Simulation summary

orthorhombic Bi2MgSr2 (#36) by DFT-HSE06 => calculated band gap 0.98 eV
AlGe2Sb (I-42d), +1.6% biaxial strain in the (001) plane, other dimensions held by optB86b-vdW => calculated band gap 0.00 eV
orthorhombic aluminum monoselenide (#58) by vdW-DF2 => calculated band gap 1.88 eV
monoclinic SnNi10Sb (#12) by DFT (LDA) => calculated band gap 0.00 eV
orthorhombic Al3NP2 (#21) by DFT-HSE06 => calculated band gap 0.79 eV
monoclinic Au3Rb2KCs3I3 (#8) by r2SCAN+D3(BJ) => calculated band gap 3.36 eV
scheelite-type barium tungstate (#88), biaxial ε_∥ = -1%, (001) plane by DSH => calculated band gap 8.13 eV
half-Heusler BiPdSc by PBEsol+DMFT => calculated band gap 0.00 eV
trigonal InGa5N6 (#156) by DFT-HSE06 => calculated band gap 1.85 eV
hexagonal Al2Ti (#194) by PBEsol+DMFT => calculated band gap 0.00 eV
ZnTe (P6422), +2.25% uniaxial strain along [0001] by DFT (LDA) => calculated band gap 0.64 eV [experiment: unstrained ZnTe (phase not stated): band gap 2.25 eV (direct, mainly room-temperature values)]
Ga4AlN5 (Imm2) by r2SCAN0 => calculated band gap 4.41 eV [experiment: Al0.2Ga0.8N (alloy, P63mc): optical gap 3.88 eV (film, n-type, on sapphire, from transmission cut-off near 320 nm, nominal composition, optical transmission)]
SiO2 (C2221) by PBEsol0 => calculated band gap 8.23 eV [experiment: SiO2 (phase not stated): band gap 9.0 eV (300 K)]
tetragonal Cu4SrBaO4 (#119) by DFT (LDA) => calculated band gap 1.48 eV
monoclinic Pt3S4TeSe (#8) by rev-vdW-DF2 (remark: doubtful: the gap is so narrow that the bands may be crossed or inverted) => calculated band gap 0.06 eV
triclinic TiNbS4 (#2) by r2SCAN+D3(BJ) => calculated band gap 0.00 eV
tetragonal AgMgBa (#129) by v2-sregTM => calculated band gap 0.00 eV
RbPSe3 (Immm) by DFT-HSE06 => calculated band gap 1.89 eV
trigonal Fr3HF2 (#164) by DFT-HSE06 => calculated band gap 3.55 eV
Cs3RbLi2P2 (Pm), +1.5% uniaxial strain along [100] by HSEsol => calculated band gap 1.51 eV
orthorhombic NbWC2 (#38), same cell size and shape as WMoC2 by DFT-PBEsol => calculated band gap 0.00 eV
cubic ZnRuCs2C6N6 (#225) by DFT (LDA) => calculated band gap 4.39 eV
BaCO3 (R3m), -1% biaxial strain in the (0001) plane by HSEsol => calculated band gap 6.27 eV
hexagonal CuPt2 (#194) by DFT-HSE06 => calculated band gap 0.00 eV
monoclinic BiSn6Au3Sb2 (#12), +1.5% uniaxial deformation along [001], cell otherwise fixed by DFT-HSE06 => calculated band gap 0.00 eV
LaSeO3F (P-1), -4.5% uniaxial strain along [001], other dimensions held by DFT-r2SCAN => calculated band gap 4.67 eV
tetragonal AlGaOs (#107) by DFT-r2SCAN => calculated band gap 0.35 eV
cubic ordered Cd0.75Hg0.25Te (#215) by GAM (remark: doubtful: the gap is so narrow that the bands may be crossed or inverted) => calculated band gap 0.10 eV [experiment: Cd0.75Hg0.25Te (alloy, F-43m): optical gap 1.03 eV (film, electrodeposited, annealed at 300 C, optical absorption)]
monoclinic In2BiGaS6 (#8) by HSE06+D3(BJ) => calculated band gap 2.15 eV
Al2B3P4Sb (R3m), on the lattice of Al2B3P4As by DFT-HSE06 => calculated band gap 0.81 eV
hexagonal magnesia (#186) by HSE03 => calculated band gap 4.99 eV [experiment: MgO (Fm-3m): band gap 8.0 eV (probably optical gap)]
bcc tantalum metal, biaxial ε_∥ = -1%, (111) plane by DFT-r2SCAN => calculated band gap 0.00 eV [experiment: unstrained Ta (Im-3m): band gap 0 eV (a metal, no gap)]